Relaxed structures from a DFT study of a Mo vacancy near the interface of amorphous HfO2 on monolayer MoS2

They can include metastable forms and reference structures, such as a clean host or a free molecule. Learned potentials proposed many of the starting structures, and made any amorphous part.

A periodic cell (H8Hf46Mo15O96S32, net moment 2 μB), relaxed in r2SCAN+rVV10:
197
Lattice="12.6898 0 0 0 10.9897 0 0 0 19.6023" pbc="T T T"
S 6.749 1.05 1.388
S 9.854 1.014 1.536
S 5 3.647 1.541
S 8.268 3.761 1.514
S 11.42 3.763 1.528
S 6.632 6.409 1.542
S 0.293 6.502 1.549
S 9.816 6.512 1.524
S 5.022 9.059 1.538
S 11.402 9.253 1.535
S 0.297 0.996 1.562
S 1.849 3.706 1.586
S 3.419 6.415 1.569
S 1.914 9.242 1.591
S 8.149 9.239 1.577
S 3.599 0.874 1.949
Mo 8.208 0.136 3.039
Mo 6.676 2.797 3.029
Mo 11.391 0.086 3.105
Mo 0.266 2.825 3.132
Mo 9.832 2.858 3.077
Mo 1.839 5.542 3.131
Mo 5.04 5.489 3.09
Mo 8.238 5.567 3.083
Mo 11.391 5.595 3.09
Mo 3.476 8.237 3.142
Mo 6.564 8.232 3.097
Mo 0.287 8.32 3.112
Mo 9.794 8.334 3.076
Mo 1.798 0.08 3.178
Mo 3.383 2.822 3.182
S 6.605 0.998 4.529
S 9.781 1.026 4.625
S 5.078 3.657 4.648
S 8.226 3.743 4.62
S 11.376 3.788 4.648
S 6.629 6.413 4.64
S 9.794 6.513 4.646
S 11.37 9.25 4.615
S 8.15 9.255 4.59
S 0.215 0.998 4.698
S 1.821 3.753 4.731
S 3.465 6.393 4.664
S 0.264 6.5 4.677
S 5.018 9.124 4.658
S 1.878 9.202 4.695
S 3.313 0.981 4.842
O 2.59 1.27 6.203
H 10.648 8.149 6.677
H 8.162 10.095 6.679
H 8.22 3.519 7.123
O 11.22 10.83 7.164
O 11.398 7.996 7.263
Hf 9.934 1.238 7.408
O 11.255 2.645 7.379
O 8.462 10.709 7.363
H 5.514 5.569 7.476
O 5.977 6.414 7.616
O 2.76 6.715 7.7
O 8.158 2.975 7.93
O 4.574 4.058 7.919
O 3.644 9.974 7.88
O 0.594 4.977 8.016
O 1.251 10.05 7.974
Hf 2.44 0.808 8.228
O 4.519 1.283 8.302
Hf 2.773 4.816 8.281
Hf 11.882 6.32 8.348
O 1.957 2.868 8.396
O 10.428 5.033 8.419
Hf 12.041 9.689 8.51
Hf 2.53 8.424 8.604
O 6.856 9.049 8.571
Hf 5.922 2.771 8.676
Hf 12.572 3.116 8.756
Hf 5.333 10.383 8.835
O 0.487 7.851 9.004
O 6.859 0.814 9.243
O 0.226 1.179 9.263
Hf 6.489 7.107 9.324
O 9.809 0.77 9.359
O 8.455 6.498 9.449
Hf 8.454 10.1 9.416
O 10.078 8.913 9.5
O 6.778 4.575 9.64
O 4.548 8.109 9.577
Hf 8.911 4.469 9.657
O 2.994 5.308 10.223
O 2.529 0.351 10.273
O 10.673 3.258 10.383
O 11.607 6.522 10.379
O 12.498 9.868 10.515
O 5.33 2.654 10.568
O 0.401 3.825 10.606
O 2.31 8.319 10.703
O 5.195 10.667 10.78
O 8.036 2.798 10.923
O 7.8 8.604 10.897
Hf 9.541 7.403 10.979
Hf 0.584 0.674 11.209
Hf 9.732 1.67 11.232
O 5.743 6.335 11.165
Hf 0.194 8.012 11.193
O 8.281 0.053 11.296
Hf 3.85 7.051 11.283
Hf 6.51 1.172 11.417
O 9.649 5.356 11.405
Hf 6.132 4.287 11.64
Hf 11.618 4.767 11.742
Hf 2.159 4.115 11.753
Hf 3.422 10.375 11.849
O 0.853 5.701 12.063
O 11.004 8.272 12.119
O 11.461 0.955 12.187
O 1.428 2.261 12.347
O 4.23 4.306 12.437
O 4.472 8.692 12.447
O 1.502 10.419 12.529
Hf 7.653 9.421 12.783
O 4.001 0.784 13.009
O 6.312 2.545 13.025
O 8.671 7.503 13.021
O 7.542 4.822 13.053
O 0.865 8.066 13.059
O 6.539 0.017 13.188
O 9.201 1.863 13.224
O 3.108 6.641 13.183
O 11.764 3.678 13.405
O 9.368 9.961 13.49
O 11.565 6.264 13.714
O 2.081 4.243 13.796
Hf 10.548 0.53 14.117
Hf 1.128 6.275 14.098
Hf 10.443 8.085 14.096
Hf 0.738 2.669 14.276
Hf 7.932 3.16 14.311
O 5.388 6.101 14.267
Hf 4.393 7.9 14.343
Hf 7.432 6.429 14.425
O 6.548 8.454 14.364
Hf 0.984 9.621 14.416
Hf 5.309 1.055 14.471
Hf 3.999 4.654 14.55
O 11.636 9.767 14.51
O 1.151 0.664 14.775
O 2.915 9.213 14.889
O 4.144 2.646 15.161
O 9.378 6.316 15.173
Hf 10.947 4.936 15.266
O 11.837 1.859 15.38
O 0.301 4.73 15.432
O 0.645 7.724 15.429
O 9.599 3.399 15.454
O 7.199 4.676 15.54
O 6.907 1.96 15.577
O 2.793 6.035 15.555
O 5.078 10.466 15.651
O 9.566 0.681 15.786
O 9.339 8.85 15.851
O 1.628 2.743 16.191
O 4.635 7.988 16.37
O 11.346 6.665 16.513
O 7.233 7.096 16.479
O 4.643 4.656 16.642
Hf 6.448 9.06 16.615
O 1 9.809 16.714
Hf 0.653 0.839 16.812
Hf 3.276 9.657 16.891
Hf 10.6 2.221 17.068
Hf 3.599 2.604 17.146
Hf 9.521 7.268 17.145
O 7.458 10.707 17.102
O 11.184 4.211 17.232
Hf 0.172 7.888 17.326
Hf 9.614 10.338 17.332
O 11.427 0.26 17.442
O 2.709 0.67 17.357
Hf 0.583 4.137 17.39
Hf 6.563 5.24 17.358
Hf 3.158 6.14 17.543
Hf 7.094 1.702 17.585
O 2.439 8.065 17.836
O 5.145 1.709 17.947
O 0.983 6.084 17.921
O 10.95 8.627 17.949
O 12.596 2.344 18.068
O 2.613 4.151 18.108
O 5.045 9.62 18.144
O 9.11 1.432 18.178
O 7.16 3.596 18.152
O 8.523 5.796 18.229
O 8.293 8.695 18.212
O 5.04 6.291 18.524
H 5.214 10.434 18.642
H 8.898 5.044 18.702
H 5.19 7.028 19.135
H 8.168 8.703 19.178

A periodic cell (H8Hf46Mo15O96S32, charge +4), relaxed in r2SCAN+rVV10:
197
Lattice="12.6898 0 0 0 10.9897 0 0 0 19.6023" pbc="T T T"
S 11.89 1.213 1.429
S 0.833 3.967 1.433
S 11.931 6.687 1.449
S 0.85 9.424 1.414
S 10.319 3.936 1.503
S 2.471 6.651 1.464
S 10.358 9.463 1.5
S 8.758 1.218 1.559
S 2.393 1.254 1.58
S 4.093 3.98 1.573
S 7.21 3.98 1.587
S 5.681 6.713 1.63
S 8.768 6.709 1.574
S 7.22 9.474 1.603
S 4.047 9.597 2.059
S 5.331 1.087 2.338
Mo 0.774 0.311 2.967
Mo 11.956 3.031 3.012
Mo 0.836 5.771 3.008
Mo 11.957 8.531 3.012
Mo 10.398 0.296 3.077
Mo 8.772 3.033 3.136
Mo 2.386 3.117 3.051
Mo 4.032 5.83 3.124
Mo 10.381 5.778 3.053
Mo 2.289 8.391 3.051
Mo 8.822 8.539 3.122
Mo 7.399 0.255 3.218
Mo 5.689 3.253 3.218
Mo 7.239 5.789 3.19
Mo 5.766 8.438 3.203
S 3.974 9.621 4.198
S 5.492 1.154 4.398
S 2.439 1.214 4.495
S 12.011 1.228 4.579
S 0.807 3.961 4.604
S 10.42 3.96 4.617
S 2.373 6.67 4.64
S 11.973 6.688 4.566
S 10.441 9.443 4.62
S 0.824 9.47 4.588
S 8.915 1.242 4.75
S 3.961 4.002 4.701
S 8.873 6.706 4.691
S 7.272 4.001 4.796
S 5.622 6.678 4.76
S 7.294 9.417 4.768
O 2.232 1.256 5.997
H 10.793 8.129 6.845
H 8.253 10.02 6.803
O 11.506 10.795 7.087
H 8.583 3.514 7.165
O 11.667 7.962 7.218
O 11.525 2.596 7.306
O 8.818 10.588 7.335
Hf 10.204 1.192 7.465
H 5.894 5.512 7.49
O 6.406 6.343 7.548
O 3.104 6.666 7.608
O 3.936 9.913 7.753
O 8.483 2.873 7.888
O 4.893 4.022 7.853
O 1.549 9.989 7.897
O 0.895 4.969 7.961
Hf 2.686 0.751 8.227
O 4.773 1.232 8.171
O 2.255 2.829 8.265
Hf 3.086 4.773 8.255
O 10.757 4.949 8.428
Hf 12.17 6.291 8.36
O 7.145 9.009 8.52
Hf 12.335 9.657 8.454
Hf 2.838 8.365 8.557
Hf 6.212 2.716 8.656
Hf 0.179 3.092 8.681
Hf 5.6 10.324 8.802
O 0.793 7.817 8.954
O 7.128 0.755 9.18
O 0.551 1.146 9.192
Hf 6.814 7.058 9.304
O 10.142 0.673 9.36
O 8.764 6.424 9.443
Hf 8.754 10.008 9.415
O 4.845 8.071 9.51
O 10.372 8.828 9.463
O 7.087 4.486 9.6
Hf 9.224 4.397 9.677
O 2.818 0.289 10.197
O 3.292 5.257 10.185
O 10.965 3.169 10.378
O 11.92 6.484 10.381
O 0.08 9.843 10.449
O 5.602 2.586 10.526
O 0.71 3.756 10.536
O 2.614 8.284 10.659
O 5.454 10.626 10.735
O 8.327 2.72 10.911
O 8.085 8.525 10.863
Hf 9.851 7.33 10.979
O 6.029 6.269 11.105
Hf 0.847 0.643 11.179
Hf 10.027 1.593 11.246
Hf 4.142 6.998 11.245
Hf 0.485 8.008 11.167
O 8.568 10.971 11.269
Hf 6.796 1.107 11.383
O 9.966 5.287 11.397
Hf 6.42 4.222 11.607
Hf 2.466 4.043 11.729
Hf 11.936 4.685 11.721
Hf 3.695 10.291 11.808
O 1.156 5.598 12.049
O 11.298 8.239 12.111
O 11.753 0.874 12.192
O 1.71 2.2 12.316
O 4.528 4.231 12.408
O 4.767 8.627 12.417
O 1.76 10.355 12.465
Hf 7.943 9.35 12.764
O 4.248 0.692 12.989
O 6.593 2.473 12.986
O 7.83 4.761 13.022
O 8.966 7.436 13.003
O 1.17 7.99 13.023
O 3.407 6.566 13.134
O 6.801 10.923 13.134
O 9.495 1.777 13.224
O 12.058 3.602 13.391
O 9.64 9.893 13.512
O 11.864 6.196 13.696
O 2.393 4.157 13.78
Hf 10.834 0.449 14.141
Hf 1.423 6.193 14.066
Hf 10.743 8.015 14.086
Hf 1.041 2.597 14.262
Hf 8.238 3.095 14.256
O 5.688 6.021 14.255
Hf 4.672 7.808 14.307
Hf 5.578 0.97 14.418
Hf 7.731 6.361 14.408
O 6.841 8.387 14.356
Hf 1.284 9.55 14.381
Hf 4.309 4.556 14.519
O 11.934 9.692 14.515
O 1.453 0.59 14.758
O 3.224 9.156 14.854
O 4.45 2.557 15.156
Hf 11.248 4.856 15.24
O 9.674 6.251 15.162
O 12.141 1.781 15.389
O 9.888 3.32 15.445
O 0.604 4.645 15.417
O 0.972 7.653 15.398
O 7.211 1.863 15.496
O 7.506 4.598 15.519
O 3.108 5.958 15.515
O 5.39 10.419 15.675
O 9.857 0.608 15.828
O 9.64 8.788 15.893
O 1.943 2.661 16.191
O 4.926 7.914 16.349
O 11.659 6.594 16.48
O 7.528 7.034 16.497
O 4.949 4.554 16.638
Hf 6.729 8.992 16.56
O 1.327 9.732 16.699
Hf 0.97 0.76 16.799
Hf 3.566 9.574 16.864
Hf 10.907 2.141 17.066
Hf 3.922 2.512 17.142
Hf 9.844 7.185 17.134
O 11.487 4.13 17.226
O 7.761 10.586 17.192
Hf 6.874 5.146 17.32
Hf 0.489 7.807 17.294
O 3.032 0.591 17.367
Hf 0.886 4.053 17.377
Hf 9.944 10.239 17.379
O 11.744 0.182 17.462
Hf 7.435 1.619 17.46
Hf 3.453 6.048 17.488
O 1.29 6 17.925
O 2.759 7.982 17.854
O 5.507 1.626 17.974
O 11.309 8.534 17.973
O 0.221 2.263 18.087
O 7.487 3.503 18.145
O 2.926 4.06 18.121
O 9.416 1.354 18.219
O 8.854 5.701 18.227
O 5.333 9.518 18.19
O 8.704 8.598 18.339
H 9.255 4.877 18.532
O 5.333 6.231 18.503
H 5.536 10.419 18.496
H 5.498 7.146 18.77
H 8.661 8.378 19.274

A periodic cell (H8Hf46Mo15O96S32, charge +3, net moment 1 μB), relaxed in r2SCAN+rVV10:
197
Lattice="12.6898 0 0 0 10.9897 0 0 0 19.6023" pbc="T T T"
S 6.732 1.151 1.424
S 0.283 1.145 1.531
S 9.856 1.155 1.519
S 5.019 3.817 1.522
S 8.247 3.885 1.499
S 11.422 3.887 1.509
S 0.299 6.633 1.514
S 3.443 6.588 1.522
S 6.627 6.579 1.491
S 9.824 6.636 1.492
S 1.902 9.38 1.53
S 8.194 9.386 1.532
S 11.403 9.39 1.491
S 1.86 3.868 1.567
S 5.04 9.344 1.576
S 3.569 1.058 1.838
Mo 8.212 0.272 3.014
Mo 6.66 2.936 3.043
Mo 8.227 5.721 3.047
Mo 9.814 8.467 3.045
Mo 1.795 0.219 3.118
Mo 11.396 0.206 3.087
Mo 0.277 2.965 3.116
Mo 3.405 2.982 3.142
Mo 9.83 2.992 3.067
Mo 1.864 5.715 3.105
Mo 5.046 5.677 3.066
Mo 11.4 5.722 3.064
Mo 3.461 8.408 3.089
Mo 6.607 8.391 3.06
Mo 0.284 8.463 3.071
S 6.612 1.149 4.558
S 9.789 1.155 4.61
S 5.06 3.843 4.64
S 8.228 3.9 4.602
S 11.383 3.918 4.641
S 0.275 6.643 4.646
S 3.482 6.597 4.649
S 6.633 6.594 4.623
S 9.8 6.64 4.61
S 5.048 9.381 4.557
S 8.188 9.382 4.563
S 11.383 9.37 4.607
S 0.232 1.126 4.675
S 1.844 3.906 4.702
S 1.866 9.356 4.657
S 3.299 1.117 4.803
O 2.616 1.369 6.145
H 8.095 10.078 6.718
H 10.468 8.064 6.845
H 8.259 3.502 7.146
O 11.19 10.791 7.116
O 11.354 7.933 7.203
O 11.271 2.601 7.302
O 8.445 10.72 7.342
Hf 9.927 1.219 7.465
H 5.519 5.513 7.486
O 5.995 6.364 7.554
O 2.762 6.676 7.642
O 3.627 9.936 7.819
O 8.182 2.895 7.902
O 4.564 4.011 7.874
O 1.234 10.026 7.913
O 0.586 4.951 7.97
Hf 2.414 0.767 8.269
O 4.49 1.232 8.285
O 1.942 2.832 8.337
Hf 2.766 4.779 8.269
Hf 11.868 6.281 8.348
O 10.434 4.966 8.408
O 6.852 9.014 8.519
Hf 12.02 9.647 8.471
Hf 2.518 8.383 8.568
Hf 5.905 2.717 8.669
Hf 12.562 3.089 8.722
Hf 5.305 10.322 8.834
O 0.473 7.829 8.948
O 6.838 0.761 9.227
O 0.233 1.152 9.234
Hf 6.49 7.066 9.288
O 9.837 0.702 9.375
O 8.447 6.448 9.422
O 10.059 8.858 9.445
Hf 8.437 10.056 9.41
O 4.544 8.094 9.532
O 6.774 4.511 9.6
Hf 8.908 4.419 9.661
O 2.516 0.301 10.249
O 2.986 5.27 10.198
O 10.663 3.199 10.37
O 11.609 6.49 10.367
O 5.309 2.606 10.548
O 12.472 9.836 10.465
O 0.397 3.788 10.566
O 2.298 8.276 10.663
O 5.167 10.629 10.772
O 8.025 2.751 10.915
O 7.784 8.559 10.863
Hf 9.532 7.357 10.958
O 5.728 6.287 11.11
Hf 0.549 0.637 11.198
Hf 9.722 1.624 11.244
Hf 0.181 7.994 11.171
O 8.269 0.005 11.284
Hf 3.84 7.013 11.253
Hf 6.496 1.125 11.404
O 9.648 5.315 11.384
Hf 6.118 4.242 11.612
Hf 2.153 4.064 11.734
Hf 11.617 4.718 11.729
Hf 3.403 10.318 11.845
O 0.846 5.635 12.049
O 10.986 8.243 12.097
O 11.448 0.896 12.194
O 1.405 2.214 12.322
O 4.221 4.251 12.413
O 4.458 8.638 12.432
O 1.467 10.362 12.494
Hf 7.637 9.369 12.764
O 3.956 0.724 13.013
O 6.291 2.496 13.003
O 7.531 4.774 13.024
O 8.654 7.454 12.996
O 0.85 8.01 13.033
O 3.094 6.584 13.139
O 9.189 1.801 13.225
O 6.511 10.949 13.164
O 11.745 3.619 13.39
O 9.344 9.909 13.493
O 11.551 6.208 13.681
O 2.079 4.178 13.781
Hf 10.532 0.467 14.123
Hf 1.12 6.215 14.068
Hf 10.431 8.029 14.071
O 5.378 6.037 14.241
Hf 0.728 2.611 14.259
Hf 7.925 3.113 14.272
Hf 4.365 7.823 14.322
Hf 5.287 0.993 14.447
Hf 7.418 6.374 14.4
O 6.53 8.404 14.352
Hf 0.971 9.565 14.394
Hf 3.997 4.579 14.519
O 11.622 9.704 14.512
O 1.137 0.605 14.762
O 2.91 9.166 14.868
O 9.365 6.257 15.148
O 4.141 2.586 15.158
Hf 10.938 4.871 15.23
O 11.828 1.801 15.384
O 9.581 3.34 15.448
O 0.294 4.669 15.408
O 0.659 7.667 15.405
O 6.9 1.899 15.529
O 7.189 4.615 15.52
O 2.802 5.989 15.515
O 5.071 10.428 15.674
O 9.549 0.629 15.802
O 9.317 8.797 15.854
O 1.625 2.68 16.183
O 4.627 7.928 16.358
O 11.343 6.617 16.467
O 7.216 7.035 16.463
O 4.633 4.595 16.637
Hf 6.444 9.005 16.564
O 0.998 9.75 16.704
Hf 0.642 0.779 16.8
Hf 3.263 9.597 16.869
Hf 10.589 2.167 17.059
Hf 3.595 2.534 17.137
Hf 9.516 7.194 17.112
O 7.446 10.641 17.142
O 11.175 4.159 17.216
Hf 6.548 5.178 17.324
Hf 0.164 7.825 17.292
Hf 9.609 10.267 17.328
O 2.702 0.61 17.366
Hf 0.574 4.078 17.361
O 11.415 0.204 17.46
Hf 7.1 1.659 17.507
Hf 3.15 6.08 17.496
O 2.446 8.006 17.845
O 5.162 1.642 17.949
O 0.98 6.023 17.908
O 10.948 8.548 17.956
O 12.591 2.294 18.075
O 2.613 4.088 18.109
O 9.091 1.394 18.201
O 7.138 3.545 18.166
O 8.518 5.742 18.237
O 8.293 8.607 18.207
O 5.045 9.543 18.166
O 5.029 6.258 18.531
H 5.229 10.434 18.511
H 8.905 4.925 18.572
H 5.187 7.157 18.849
H 8.152 8.523 19.156

A periodic cell (H8Hf46Mo15O96S32, charge +1, net moment 1 μB), relaxed in r2SCAN+rVV10:
197
Lattice="12.6898 0 0 0 10.9897 0 0 0 19.6023" pbc="T T T"
S 6.694 0.977 1.535
S 9.956 1.003 1.503
S 5.067 3.733 1.542
S 8.335 3.774 1.499
S 0.362 1.012 1.578
S 1.927 3.744 1.614
S 11.495 3.768 1.554
S 6.727 6.416 1.585
S 0.387 6.516 1.584
S 3.52 6.454 1.637
S 9.913 6.511 1.555
S 5.146 9.068 1.61
S 2.03 9.247 1.641
S 8.28 9.186 1.596
S 11.511 9.248 1.57
S 3.57 0.938 1.884
Mo 8.39 0.083 3.026
Mo 6.716 2.888 3.015
Mo 11.471 0.095 3.124
Mo 9.883 2.837 3.08
Mo 5.139 5.508 3.148
Mo 8.336 5.555 3.11
Mo 11.479 5.599 3.12
Mo 6.694 8.222 3.141
Mo 9.909 8.325 3.119
Mo 1.866 0.113 3.187
Mo 0.346 2.833 3.153
Mo 3.49 2.876 3.197
Mo 1.921 5.563 3.173
Mo 0.391 8.332 3.152
Mo 3.585 8.255 3.222
S 6.101 0.598 3.454
S 9.834 1.03 4.646
S 8.281 3.699 4.634
S 8.267 9.255 4.637
S 0.289 1.015 4.724
S 5.172 3.655 4.704
S 11.438 3.777 4.657
S 3.55 6.397 4.718
S 6.751 6.413 4.687
S 0.348 6.51 4.717
S 9.891 6.498 4.683
S 1.971 9.237 4.736
S 11.481 9.265 4.651
S 3.376 1.02 4.84
S 1.906 3.766 4.754
S 5.133 9.079 4.756
O 2.659 1.297 6.191
H 8.192 10.101 6.691
H 10.544 8.129 6.753
H 8.208 3.539 7.144
O 11.152 10.82 7.169
O 11.349 7.992 7.265
Hf 9.898 1.256 7.444
O 11.229 2.653 7.368
O 8.374 10.778 7.357
H 5.472 5.573 7.483
O 5.938 6.42 7.607
O 2.728 6.721 7.693
O 8.129 2.97 7.931
O 4.534 4.061 7.914
O 3.612 9.978 7.871
O 0.561 4.984 8.014
O 1.216 10.067 7.956
Hf 2.414 0.812 8.234
O 4.494 1.282 8.3
Hf 2.733 4.823 8.282
O 1.918 2.865 8.375
O 10.396 5.033 8.428
Hf 11.847 6.323 8.361
Hf 12.008 9.696 8.511
Hf 2.496 8.431 8.6
O 6.831 9.052 8.568
Hf 5.885 2.782 8.68
Hf 12.54 3.121 8.756
Hf 5.301 10.379 8.839
O 0.454 7.865 8.996
O 6.826 0.82 9.254
O 0.178 1.184 9.266
Hf 6.453 7.111 9.319
O 9.784 0.774 9.378
Hf 8.415 10.114 9.425
O 8.42 6.506 9.454
O 10.036 8.924 9.493
O 6.743 4.582 9.633
O 4.513 8.124 9.573
Hf 8.878 4.479 9.673
O 2.955 5.316 10.222
O 2.489 0.357 10.262
O 10.64 3.264 10.392
O 11.578 6.534 10.385
O 12.459 9.877 10.511
O 5.285 2.664 10.562
O 0.37 3.833 10.602
O 2.276 8.331 10.701
O 5.152 10.676 10.778
O 8.004 2.81 10.927
O 7.766 8.618 10.9
Hf 9.505 7.415 10.981
Hf 0.539 0.685 11.214
Hf 9.701 1.679 11.244
O 5.702 6.345 11.156
Hf 0.16 8.026 11.198
O 8.248 0.063 11.303
Hf 3.812 7.057 11.285
Hf 6.472 1.181 11.41
O 9.62 5.368 11.411
Hf 6.087 4.298 11.632
Hf 11.587 4.773 11.748
Hf 2.124 4.12 11.758
Hf 3.377 10.371 11.838
O 0.819 5.703 12.071
O 10.968 8.285 12.122
O 11.425 0.957 12.201
O 1.386 2.268 12.351
O 4.191 4.319 12.437
O 4.434 8.698 12.45
O 1.458 10.423 12.526
Hf 7.618 9.432 12.788
O 3.94 0.791 12.996
O 6.27 2.562 13.004
O 7.502 4.846 13.038
O 8.636 7.515 13.026
O 0.827 8.069 13.064
O 6.488 0.023 13.173
O 9.17 1.871 13.231
O 3.072 6.649 13.186
O 11.725 3.681 13.412
O 9.328 9.973 13.503
O 11.53 6.269 13.723
O 2.049 4.245 13.803
Hf 10.511 0.536 14.132
Hf 1.091 6.278 14.103
Hf 10.409 8.091 14.097
Hf 0.703 2.674 14.283
Hf 7.906 3.188 14.269
O 5.352 6.111 14.269
Hf 4.353 7.907 14.345
Hf 5.25 1.052 14.446
Hf 7.394 6.441 14.429
O 6.511 8.465 14.372
Hf 0.946 9.626 14.418
O 11.599 9.774 14.52
Hf 3.966 4.659 14.552
O 1.114 0.667 14.783
O 2.873 9.213 14.896
O 4.11 2.65 15.167
O 9.344 6.323 15.176
Hf 10.911 4.935 15.273
O 11.802 1.863 15.396
O 0.267 4.727 15.437
O 0.606 7.728 15.435
O 6.873 1.962 15.498
O 9.553 3.403 15.463
O 7.167 4.679 15.534
O 2.759 6.038 15.558
O 5.039 10.47 15.642
O 9.523 0.694 15.805
O 9.31 8.857 15.86
O 1.601 2.741 16.199
O 4.595 7.988 16.382
O 11.312 6.659 16.529
O 7.197 7.102 16.483
O 4.616 4.661 16.645
Hf 6.402 9.065 16.613
O 0.964 9.812 16.728
Hf 0.619 0.841 16.822
Hf 3.232 9.653 16.897
Hf 10.565 2.223 17.082
Hf 9.486 7.268 17.146
O 7.418 10.709 17.111
Hf 3.576 2.594 17.151
O 11.153 4.207 17.239
Hf 0.138 7.885 17.332
Hf 9.581 10.331 17.339
O 2.681 0.674 17.372
Hf 0.555 4.135 17.393
Hf 6.534 5.24 17.356
O 11.385 0.267 17.462
Hf 7.088 1.727 17.464
Hf 3.131 6.141 17.541
O 5.157 1.695 17.93
O 0.957 6.08 17.928
O 2.405 8.063 17.853
O 10.912 8.626 17.963
O 12.568 2.345 18.083
O 2.593 4.145 18.112
O 4.999 9.659 18.146
O 9.05 1.448 18.195
O 7.12 3.592 18.157
O 8.49 5.802 18.244
O 8.253 8.696 18.216
O 5.017 6.283 18.543
H 5.163 10.536 18.528
H 8.87 5.036 18.69
H 5.174 7.033 19.134
H 8.151 8.66 19.181
